[r²SCAN] Ru substituting for Ti at the coincidence interface of C54 TiSi2(001) with Ti-terminated TiN(111), most stable site, one solute atom per 1.38 nm², matched at 7:19 surface cells, rotated by 4.2°, TiN strained by -3.1% and -3.6%, with a the shortest axis and c the longest (remark: an idealized interface, with no sites tried inside the TiN; may not be fully relaxed; the host has moments that may be an artifact; the interface was relaxed in a higher electronic state): d_min(Ru-Si) at the Ru solute = 2.39 angstrom, d_min(Ru-Ti) at the Ru solute = 2.91 angstrom, Bader charge of the Ru solute = -1.27 e, local magnetic moment of the Ru solute from Hirshfeld analysis = 0.00 Bohr magnetons, Voronoi volume of the Ru solute = 13.9 Å³